DFT results

| compound | system | method | remark | result |
|---|---|---|---|---|
| H interstitial in 4:1:1 (In:Ga:Sn) amorphous In-Ga-Sn oxide | model 6 (155 atoms/cell) | DD-PBE0 | a learned potential made the glass; not checked against measurements | (+1/-1) transition level below the conduction band minimum (most stable site for each charge state, hydride only for charge -1) -1.10 eV; E_CBM − ε(+1/-1), each charge state in its own ground-state site -0.49 eV |
| H interstitial in 1:2:4 (Al:Sn:Zn) amorphous Al-Sn-Zn oxide | site average | DD-PBE0 | a learned potential made the glass; not checked against measurements; some of its traps are shallow in r2SCAN, and may ionise in a larger cell | (-/+) CTL below the CBM 0.18 eV |
| O interstitial in 1:2:1 (In:Ga:Zn) amorphous In-Ga-Zn oxide | site whose relaxed q = 0 state is a peroxy group, bonds in Å: first O to Ga 1.87 and Zn 2.22, second O to Zn 1.96 and In 2.15 | DFT (r2SCAN) | a learned potential made the glass; not checked against measurements, and a related check on crystals missed; the RPA puts such levels lower in energy; one site in one model; includes a lasting rearrangement of the glass | (2-/0) CTL below the CBM 0.95 eV |
| substitutional Y on the B site (Y_B) in freestanding monolayer h-BN | - | hybrid DFT (HSE06) | the electrons may not be bound; the conduction band edge is a weakly bound state; such values missed their lab check | (-/0) CTL below the CBM 0.92 eV |